Simulation summary

[r2SCAN+rVV10] Mo2TeS3 (No. 8), atomically thin sheet, 2 ML: calculated VBM–CBM gap = 0.63 eV
[DFT-PBE] Al2Ba3Si2 (No. 71) (remark: doubtful: it includes the strain energy of another functional's geometry): enthalpy of formation = -0.46 eV/atom
[DFT-PBEsol] rutile CoF2, neutral vacant F site (Va_F), -1.6% biaxial (001) strain, 24-atom supercell, F-rich conditions: formation energy E_f = 4.45 eV
[DFT-PBE] Ga3NAs2 (Imm2), (100) surface, 5.7 Å film: average nearest-neighbour interatomic distance = 2.124 angstrom, distance between the top and bottom atomic planes of the slab = 4.500 angstrom, shortest interatomic distance = 1.887 angstrom